Calculated properties

Ta12TiW2Zr (space group Fm-3)
functional: AM05
computed band-gap energy: 0.0 eV

Co4Nb5W (space group P4/mmm), +1.5% [001] uniaxial strain, lateral dimensions fixed
functional: DFT (r2SCAN)
mean NN distance: 2.673 angstrom
shortest center-to-vertex distance in the W coordination polyhedron: 2.766 angstrom
longest W bond length in the first coordination shell: 3.202 angstrom